Compound; Space group; Case; Functional; Remark; Result
Cu8Se; I4/mmm; -; DFT-PBEsol; without LO-TO splitting; highest Γ-point phonon frequency 220 1/cm
In5AlP5As; Pm; zinc substitutional on indium (ZnIn) (site 1 of 5), 1 out of 20; DFT-PBEsol; -; "calculated widest DOS gap near the Fermi level E_F 0.706 eV; calculated E_LUMO − E_HOMO 0.000 eV"
YHfCoAs2(10-10); P63mc; thickness t = 10.4 Å; r2SCAN+rVV10; doubtful; workfunction 3.5 eV
4H-PbI2; P63mc; Bi substituting for Pb, 25% Bi; DFT-PBEsol; doubtful; "total spin magnetic moment of the cell 0.152 Bohr magnetons; largest local spin magnetic moment μ_spin 0.061 Bohr magnetons"
Sr2Zn6Ga3; -; (10-10) thin film, thickness ≈ 13 Å, indices referred to the ordered cell, In substituted for the outermost Ga; DFT-PBEsol; -; "mean nearest-neighbour distance 2.672 Å; distance between the outermost atomic planes 12.51 Å; d_NN between a substituted site and the rest of the film 2.781 Å"
AuCu3Sn4; P-3m1; neutral antisite copper on the gold sublattice (CuAu), supercell size: 48 atoms; vdW-DF2; -; electronic DOS in a window of about ±0.4 eV centered on the Fermi energy 0.360 states/eV per atom
TiCu2; Fd-3m; tantalum substitutional on titanium (TaTi), 1 out of 8; PET-OMat-S (machine-learned potential); -; substitution energy 0.6 eV
Sr2MgSb2(010); Cmc21; thickness t = 8.8 Å; HSEsol; -; calculated bandgap energy 1.3 eV
B3Si; Imma; V substituting for Si (site 1 of 2), 1 in 8; DFT-PBEsol; -; substitution energy 2.9 eV
Ba2RuO2Se2(010); C2/m; thickness t = 6.0 Å; DFT-r2SCAN; -; "mean nearest-neighbour distance 2.257 Å; separation of the film's two opposite outermost atomic planes 4.499 Å; shortest interatomic distance 1.841 Å"
Mg3MoN4; Pmn21; gallium substitutional on magnesium (GaMg) (site 1 of 2), 1 out of 12; DFT-PBEsol; -; substitution energy 2.3 eV
ScNbSi; P4/nmm; -; TASK; -; electronic DOS in a window of about ±0.2 eV centered on the Fermi energy 0.876 states/eV per atom
Co4CuGa5(110); P4/mmm; thickness t = 8.0 Å; DFT-PBEsol; -; "electronic DOS in a window of about ±0.2 eV centered on the Fermi energy 0.675 states/eV per atom; largest local spin magnetic moment μ_spin 0.330 Bohr magnetons"
Nb3B2; P4/mbm; -; vdW-DF3-opt1; -; electronic DOS in a window of about ±0.4 eV centered on the Fermi energy 0.329 states/eV per atom
CuInSTe; Cc; (010) surface, 8.2 Å film; GW (G0W0@r2SCAN); -; calculated minimum direct band gap 1.904 eV
ZnVO3; Cmcm; (010) surface, 20.3 Å film; r2SCAN+rVV10; -; ionization potential 5.6 eV
SrAuCuGe2(100); I-4m2; thickness t = 8.7 Å; DFT-r2SCAN; -; workfunction 4.0 eV
V4FeS4; I4/m; -; DFT-PBEsol; -; "D_calc 5.348 g/cm3; mean nearest-neighbour distance 2.292 Å; length of lattice vector a 8.767 Å; unit-cell parameter c 3.133 Å; avg. distance from V to its 7 NNs 2.409 Å; avg. distance from Fe to its 7 NNs 2.507 Å"
Cu2O3(110); Fdd2; thickness t = 11.2 Å; mBEEF; -; CBM depth below vacuum 7.4 eV
TaGa2Al(100); I4/mmm; thickness t = 11.4 Å; DFT-PBEsol; -; surface energy γ 1.8 J/m2
CaMg4Sn3; P4/mmm; neutral magnesium vacancy (VMg), supercell size: 32 atoms; rev-vdW-DF2; -; electronic DOS in a window of about ±0.4 eV centered on the Fermi energy 0.257 states/eV per atom
Rh3CuGa4; I4/mmm; -; MACE-MPA-0 (machine-learned potential); doubtful: it relaxed to a cell whose proportions differ from the given one's by over 8%; lowest q = 0 optical phonon frequency ν_opt (minus sign if imaginary) 49.22 1/cm
YRh6Si4; P-6m2; neutral silicon vacancy (VSi) (9-fold site), supercell size: 33 atoms; DFT-r2SCAN; -; electronic DOS in a window of about ±0.4 eV centered on the Fermi energy 0.447 states/eV per atom
InAl3SbAs3; P1; -; PET-OMat-S (machine-learned potential); -; ΔH_mix relative to InAl3Sb4 (Cm) and InAl3As4 (Cm) 17.18 meV/atom
L10 NiPt; P4/mmm; silver substitutional on nickel (AgNi), Ag doping level: 12.5%; DFT-r2SCAN; -; "electronic DOS in a window of about ±0.4 eV centered on the Fermi energy 0.952 states/eV per atom; degree of spin polarisation around E_F -58.21 %; total spin magnetic moment of the cell 9.429 Bohr magnetons; largest local spin magnetic moment μ_spin 1.019 Bohr magnetons"
Te2SeO7; -; vanadium substitutional on tellurium in a sheet, 1 out of 8; DFT-PBEsol; -; calculated E_LUMO − E_HOMO 0.651 eV
La2Pd5Ge2; P4/mmm; neutral antisite germanium on the palladium sublattice (GePd) (14-fold site), supercell size: 36 atoms; DFT-r2SCAN; -; electronic DOS in a window of about ±0.4 eV centered on the Fermi energy 0.398 states/eV per atom
NbWSSe3; Pmn21; tellurium substitutional on sulfur (TeS), 1 out of 4; GFN1-xTB (tight binding); -; electronic DOS in a window of about ±0.4 eV centered on the Fermi energy 0.595 states/eV per atom
ScFeSi; P4/nmm; neutral scandium interstitial (Sc_i), supercell size: 24 atoms; DFT-r2SCAN; -; electronic DOS in a window of about ±0.4 eV centered on the Fermi energy 0.669 states/eV per atom
ZrCoNiZn; F-43m; (110) surface, 8.5 Å film; r2SCAN+rVV10; -; surface energy γ 2.1 J/m2
Mg2Cu3P(10-10); P63/mmc; thickness t = 4.3 Å; DFT-PBEsol; doubtful; electronic DOS in a window of about ±0.2 eV centered on the Fermi energy 0.191 states/eV per atom
Pt3Cu2(110); P4/m; thickness t = 17.2 Å; HISS; -; calculated bandgap energy 0.0 eV